Calculated properties

Q: What does PBE give for Lu2Co21B6 (Fm-3m)?
A: The volume is 10.3 Å^3/atom.

Q: What does PBE give for ordered GaSb0.5As0.5 (#25) (+1% (001) biaxial strain)?
A: The unit-cell parameter a is 4.280 Å, the lattice parameter b is 12.88 Å, the cell length c is 5.902 Å, the D_calc is 5.147 g/cm³, the average nearest-neighbour interatomic distance is 2.559 Å and the minimum first-shell coordination distance d_min of Ga is 2.508 Å.

Q: What does HSE06 give for CuCs2AsBr6 (#225)?
A: The calculated band gap Eg is 1.08 eV.

Task: estimate the r2SCAN result for ordered Ge0.5Si0.5O2 (#187) (at a pressure of 8 GPa).
Answer: volume 17.8 Å^3/atom